Computed values

crystal	space group	system	functional	remark	result
β-Si2Sr (110)	I41/amd	d_slab = 14.0 Å	GGA-PBEsol	-	density of states within about 0.2 eV of the Fermi level 0.337 states/eV per atom
Ga3Al3As2Sb4	P1	Sn substituting for Al (next to 2 As and 2 Sb), 1 in 6	vdW-DF	doubtful: it includes the strain energy of another functional's geometry	substitution energy 1.1 eV
LaIn3	Pm-3m	(111) surface, 11.1 Å film	GGA-PBE	-	work function 3.6 eV
Br4Cr4OS3	-	two-dimensional (2D) nanosheet	GGA-PBEsol	-	calculated band gap 0.3 eV
Al7MoPt3W	P312	gallium substituting for platinum (site 2 of 3), 11.1% Ga substitution	DFT-LDA	-	density of states within about 0.4 eV of the Fermi level 0.481 states/eV per atom
AlAs3GaIn	P63mc	-	MACE-MPA-0 (machine-learned potential)	-	volume 26 Å³ per atom
Ga2InP3	P3m1	cadmium substituting for gallium (site 1 of 2), 1 in every 8 substituted	r²SCAN	-	lattice constant a 3.972 Å; lattice constant c 9.822 Å; mean distance from the doped site to its 4 nearest neighbours 2.529 Å; change in volume per atom 1.696 %
MoC	-	(10-10) film, about 10 Å thick, with As for the outermost C	GGA-PBE	-	mean distance to the nearest neighbour 2.189 Å; height between the outermost atoms 10.71 Å; distance from a replaced site to the nearest atom of the rest of the film 2.663 Å